Formula; Space group; Case; Functional; Atomic volume [Å³ per atom]
monoclinic Al₄CdAs₂P₂S; Pm, No. 6; -1.5% biaxial strain in the (001) plane; GGA-PBEsol; 22
monoclinic ordered Ti₂IrSi₁.₅Ge₀.₅; Cm, No. 8; -; r2SCAN meta-GGA; 15